DFT results

Task: estimate the HSE06 result for Rb$_2$CoPt$_2$S$_4$ (C2/m, no. 12).
Answer: computed minimum direct band gap 2.26 eV and computed E$_{gap}$ with SO coupling 1.99 eV

Task: estimate the r2SCAN+rVV10 result for BH$_3$Se (Pmc2$_1$, no. 26).
Answer: valence-band separation E$_{v1}$ − E$_{v2}$ 0.00 eV

Q: What does r2SCAN+U give for LiInNpCl$_6$ (P-31c, no. 163)?
A: The nearest-neighbour bond length d(Li–Cl) is 2.60 Å, the nearest-neighbour bond length d(Np–Cl) is 2.62 Å and the nearest-neighbour bond length d(In–Cl) is 3.16 Å.

Task: estimate the r2SCAN+rVV10 result for (H$_3$O)$_4$(SO$_4$)$_2$·9H$_2$O (Cm, no. 8).
Answer: average Bader charge of H 0.66 e, average Bader charge of S 4.06 e and average Bader charge of O -1.32 e

Q: What does r²SCAN give for Zr$_2$Cu$_2$P$_3$ (C2/m, no. 12)?
A: The ε$_2$ at 3 eV excluding the intraband (Drude) term is 16 and the ε$_2$ at 5 eV excluding the intraband (Drude) term is 9.9.

Q: What does r²SCAN give for LiTlPu2S4 (Cmcm)?
A: The m$_h$* along a is 3.0 m₀.

Q: What does r2SCAN+rVV10 give for CsBiCd$_2$Br$_8$ (C2/m, no. 12)?
A: The magnitude of C$_Q$(Bi) is 29.2 MHz, the frequency of the uppermost Bi NQR line is 4.81 MHz, the EFG V$_{zz}$ (Cd) is -10.7 ×10²¹ V/m² and the quadrupole asymmetry parameter for cadmium is 0.34.

Task: estimate the r²SCAN result for Nb2RuAl3 (P63/mmc).
Answer: ε$_2$ at 0.5 eV excluding the intraband (Drude) term 79, ε$_2$ at 0.75 eV excluding the intraband (Drude) term 45, ε$_2$ at 1 eV excluding the intraband (Drude) term 45, ε$_2$ at 1.25 eV excluding the intraband (Drude) term 36, ε$_2$ at 1.5 eV excluding the intraband (Drude) term 29 and ε$_2$ at 2 eV excluding the intraband (Drude) term 24

Q: What does r²SCAN give for NiPt$_5$ (P4/mmm, no. 123)?
A: The 11 component of the elastic stiffness tensor in Voigt notation is 409 GPa, the 12 component of the elastic stiffness tensor in Voigt notation is 155 GPa, the 13 component of the elastic stiffness tensor in Voigt notation is 212 GPa, the 33 component of the elastic stiffness tensor in Voigt notation is 323 GPa, the 44 component of the elastic stiffness tensor in Voigt notation is 88.2 GPa and the 66 component of the elastic stiffness tensor in Voigt notation is 56.7 GPa.

Task: estimate the r2SCAN+rVV10 result for Na$_2$AgCeBr$_8$ (P-1, no. 2).
Answer: occupation n_4d per Ag atom 9.6, barycentre of the filled part of the Ag 4d band referenced to the valence band edge E$_v$ -3.39 eV, occupation n_5d per Ce atom 2.0, occupation n_4f per Ce atom 1.0, barycentre of the filled part of the Ce 4f band referenced to the valence band edge E$_v$ -1.41 eV and occupation n_4p per Br atom 5.4

Task: estimate the r²SCAN result for MnNi2Ga3 (P4/mmm).
Answer: bulk modulus K 137 GPa

Q: What does r²SCAN give for CeZr4S8 (R-3m)?
A: The nearest-neighbour bond length d(Zr–S) is 2.56 Å and the nearest-neighbour bond length d(Ce–S) is 2.80 Å.

Q: What does r2SCAN+rVV10 give for C8H18Cl6N10P6 (P-1)?
A: The average Bader charge of C is 0.24 e, the average Bader charge of H is 0.05 e, the average Bader charge of P is 3.49 e, the average Bader charge of N is -1.99 e and the average Bader charge of Cl is -0.63 e.

Task: estimate the r²SCAN result for Lu$_4$Zr$_3$O$_{12}$ (P-1, no. 2).
Answer: computed band gap 4.6 eV

Q: What does r²SCAN give for TiNbSn (P6$_3$/mmc, no. 194)?
A: The EFG V$_{zz}$ (Ti) is 2.66 ×10²¹ V/m², the quadrupole asymmetry parameter for titanium is 0.00, the magnitude of C$_Q$(Ti) is 15.9 MHz, the frequency of the uppermost Ti NQR line is 3.41 MHz, the EFG V$_{zz}$ (Nb) is -4.83 ×10²¹ V/m² and the quadrupole asymmetry parameter for niobium is 0.00.

Task: estimate the r²SCAN result for AgAu$_6$Zn$_2$ (P-62m, no. 189).
Answer: average Bader charge of Ag 0.22 e, average Bader charge of Au -0.24 e and average Bader charge of Zn 0.60 e